1. tetragonal CaBe2N2 in I4/mcm: HSE06 net magnetic moment μ 0.00 μB/atom
2. orthorhombic TlPbBiF6 in Imm2: r2SCAN net magnetic moment μ 0.00 μB/atom
3. tetragonal YZr3N4 in P4/mmm: r2SCAN net magnetic moment μ 0.00 μB/atom
4. tetragonal lithium boronitride (Li3BN2) in P42/mnm: r2SCAN+rVV10 net magnetic moment μ 0.00 μB/atom
5. rhombohedral potassium hexafluorobismuthate(V) (KBiF6) in R-3: HSE06 net magnetic moment μ 0.00 μB/atom
6. monoclinic LiNiF4 in P2: r2SCAN+U (remark: the magnetic order is undecided) net magnetic moment μ 0.00 μB/atom
7. hexagonal LiSrAs in P63/mmc: PBE net magnetic moment μ 0.00 μB/atom
8. K2S2O5 in P21/m: r2SCAN+rVV10 net magnetic moment μ 0.00 μB/atom
9. monoclinic Mg3Zr2F14 in C2/m: r2SCAN net magnetic moment μ 0.00 μB/atom
10. cubic Ti2Co3IrBe2 in Pn-3m: r2SCAN (remark: the magnetic order is undecided) net magnetic moment μ 0.00 μB/atom
11. rhombohedral Rb2CuInBr6 in R3: HSEsol net magnetic moment μ 0.00 μB/atom
12. orthorhombic perovskite EuNbO3: r2SCAN (remark: the magnetic order is undecided) net magnetic moment μ 1.36 μB/atom
13. Hf2Mo3Re in P63/mmc: r2SCAN net magnetic moment μ 0.00 μB/atom
14. pyrite-type platinum diantimonide in Pa-3: r2SCAN net magnetic moment μ 0.00 μB/atom
15. orthorhombic K3CrSe4 in Fmm2: r2SCAN net magnetic moment μ 0.12 μB/atom
16. delta-lithium aluminium oxide: PBE net magnetic moment μ 0.00 μB/atom
17. Na3BiZn2O6 in C2/m: r2SCAN net magnetic moment μ 0.00 μB/atom
18. Cs2H2S3O11 in C2: r2SCAN+rVV10 net magnetic moment μ 0.00 μB/atom
19. monoclinic KCuH2 in C2/c: r2SCAN net magnetic moment μ 0.00 μB/atom
20. orthorhombic chromous fluoride (CrF2) in Pna21: r2SCAN+U+rVV10 net magnetic moment μ 1.33 μB/atom
21. CsMn2SbO in I4mm: r2SCAN+rVV10 net magnetic moment μ 0.00 μB/atom
22. monoclinic TlP6I in C2: r2SCAN+rVV10 net magnetic moment μ 0.00 μB/atom
23. hexagonal AgAlAsCl7 in P63mc: r2SCAN+D4 net magnetic moment μ 0.00 μB/atom
24. K2IrTa2O9 in P-3m1: r2SCAN net magnetic moment μ 0.00 μB/atom
25. super-tetragonal bismuth iron oxide: r2SCAN+rVV10 net magnetic moment μ 0.00 μB/atom; vs observed: BiFeO3 (perovskite): saturation moment per atom = 0.01 μB (in a saturating field, 5 K, weak ferromagnetism of canted antiferromagnet, epitaxial film, SQUID magnetometry)
26. monoclinic arsenious oxide (As2O3) in Cc: r2SCAN+rVV10 net magnetic moment μ 0.00 μB/atom
27. hexagonal CeZnSi in P63/mmc: PBE net magnetic moment μ 0.00 μB/atom
28. orthorhombic Ba2CuF6 in Cmce: PBE net magnetic moment μ 0.11 μB/atom
29. LuZrSn in Pnma: r2SCAN net magnetic moment μ 0.50 μB/atom
30. monoclinic Pt3Th2Cl14 in C2/m: PBE net magnetic moment μ 0.00 μB/atom
31. hexagonal Mn7Pd6Ge5 in P-62m: r2SCAN net magnetic moment μ 0.99 μB/atom
32. tetragonal MgMnAs in P4/nmm: r2SCAN net magnetic moment μ 0.00 μB/atom